Computed values

VAu [Cmmm, no. 65]
functional: PET-OMAD-S (machine-learned potential)
energy of formation: 0.02 eV/atom

VMo<sub>2</sub>S<sub>5</sub>Se [P3m1, no. 156]
functional: rVV10
energy of formation: -0.91 eV/atom

ordered ZrTa<sub>0.5</sub>Nb<sub>2.5</sub>O<sub>6</sub> [P1, no. 1]
functional: vdW-DF-C09
remark: doubtful: it includes the strain energy of another functional's geometry
energy of formation: -2.96 eV/atom

silver aluminium telluride [P4<sub>2</sub>/m, no. 84]
functional: MACE-MPA-0 (machine-learned potential)
energy of formation: -0.35 eV/atom

Pd2PtAl3 [P4/mmm]
functional: r²SCAN
energy of formation: -0.93 eV/atom

BaRh<sub>3</sub>B<sub>2</sub> [P6/mmm, no. 191]
functional: mBEEF
energy of formation: -0.45 eV/atom

Ta3W5N8 [C2/m]
functional: GGA-PBEsol
energy of formation: -0.68 eV/atom

Ti2Sn2TeS3Se4 [P1]
functional: MACE-MPA-0 (machine-learned potential)
energy of formation: -0.57 eV/atom

SnPbSi [Imm2, no. 44]
functional: r²SCAN
energy of formation: 0.27 eV/atom

MgCu2B2 [I4/mmm]
functional: MACE-MPA-0 (machine-learned potential)
energy of formation: 0.08 eV/atom

PbLaAgSeTe<sub>2</sub> [Cmcm, no. 63]
functional: r²SCAN+SOC
energy of formation: -0.98 eV/atom

scandium tantalate [I-4m2, no. 119]
functional: SCAN
energy of formation: -3.48 eV/atom

InB<sub>4</sub>NAs<sub>4</sub> [R3m, no. 160]
functional: vdW-DF
remark: doubtful: it includes the strain energy of another functional's geometry
energy of formation: 0.01 eV/atom

VNb4 [C2/m]
functional: PET-OMat-S (machine-learned potential)
energy of formation: 0.05 eV/atom

CsLiNiF<sub>6</sub> [P312, no. 149]
functional: r²SCAN
energy of formation: -2.44 eV/atom

Pd<sub>5</sub>Ge [R32, no. 155]
functional: SCAN+rVV10
energy of formation: -0.25 eV/atom